Computed values

When manganous pyrophosphate [C2/m] (initial structure: C2) is calculated with PBEsol (remark: not the ground state), the largest single-site spin moment (m_max) is 4.483 Bohr magnetons.
We ran PBE on Fe4CoB2Si [I4/mcm] and found that its largest single-site spin moment (m_max) is 1.650 Bohr magnetons.
We ran r2SCAN on SrP2Cr2O8 [P1] and found that its largest single-site spin moment (m_max) is 3.730 Bohr magnetons.
We ran PBE on rubidium nickel trifluoride [Pm-3m] and found that its largest single-site spin moment (m_max) is 1.524 Bohr magnetons.
We ran revPBE on Pb1 Se3 V1 [Pm-3m] (remark: not the ground state; doubtful) and found that its largest single-site spin moment (m_max) is 1.308 Bohr magnetons.
When As1 Co1 Y1 [P63/mmc] is calculated with PBE, the largest single-site spin moment (m_max) is 0.010 Bohr magnetons.
When Li6 Mn5 O12 [C2] is calculated with PBE+U, the largest single-site spin moment (m_max) is 3.770 Bohr magnetons.
We ran PBE on Eu2 O4 Ti1 [I4/mmm] and found that its largest single-site spin moment (m_max) is 6.580 Bohr magnetons.
We ran PBE on Ba1 Fe9 P5 [P63/mmc] and found that its largest single-site spin moment (m_max) is 1.560 Bohr magnetons.
When As1 Eu1 I1 Sr1 [R3m] (applied [1-100]–[0001] shear of +6.75%) is calculated with r2SCAN, the largest single-site spin moment (m_max) is 6.554 Bohr magnetons.
When layered perovskite dipotassium manganese tetrafluoride (uniaxial strain ε = +0.75% along [110]) is calculated with PBEsol, the largest single-site spin moment (m_max) is 4.378 Bohr magnetons, the strain energy is 0.088 meV atom⁻¹ and the uniaxial stress (tension positive) is 0.318 GPa. When unstrained K2MnF4 (K2NiF4 type, I4/mmm) is measured, the ordered moment is 4.54 μB (single crystal, for Mn, 4.2 K, neutron scattering).
When a sheet of CrCl3 is calculated with LDA+U, the largest single-site spin moment (m_max) is 3.013 Bohr magnetons.